First-principles data

| Formula | Space group | Case | Theory | Remark | Result |
|---|---|---|---|---|---|
| Au₄Pd₃Y | Immm | (100) surface, 9.9 Å slab | GAM | - | calculated bandgap energy 0.00 eV |
| PdPtSe₂Te₂ | Pc | I_Te defect (next to 1 Pd, 2 Pt and 1 Se), 1/8 substitution | r²SCAN | doubtful: it includes the strain energy of another functional's geometry | ΔE_sub 0.61 eV |
| F₆Li₂Te | P312 | - | SevenNet-l3i5 (machine-learned potential) | - | G_VRH 6.69 GPa; Young's modulus (Voigt–Reuss–Hill average) 18.78 GPa; elastic modulus C11 58.49 GPa; elastic modulus C12 31.92 GPa; elastic modulus C13 20.02 GPa; elastic modulus C33 42.13 GPa |
| GaRu₃Ti₂ | P4/mmm | - | PET-OMat-S (machine-learned potential) | - | frequency of the lowest Γ-point optical mode (negative values denote imaginary frequencies) 106.5 cm⁻¹ |
| B₂CrO₆Zn | R3̄ | neutral Zn_Cr defect, 40-atom cell, chemical potentials of the pure elements | HSE06 | doubtful: it includes the strain energy of another functional's geometry | formation enthalpy 5.79 eV |
| TiCo3 | - | (0001) film, about 8 Å thick | BEEF-vdW | doubtful | density of electronic states g(E) within roughly 0.2 eV on either side of the Fermi level 1.025 states/eV per atom; spin polarization P close to the Fermi level -56.73 %; largest local magnetic moment (spin contribution) 1.342 Bohr magnetons |
| Ga₂LaY | P4/mmm | (110) surface, 20.5 Å slab | r²SCAN | - | average nearest-neighbor distance ⟨dNN⟩ 3.108 Å; vertical distance between the film's topmost and bottommost nuclei 18.48 Å; shortest interatomic distance 3.038 Å |
| Pd2B | Pnnm | Al substituting for Pd, 1 in 16 | r²SCAN | - | density of electronic states g(E) within roughly 0.4 eV on either side of the Fermi level 0.228 states/eV per atom |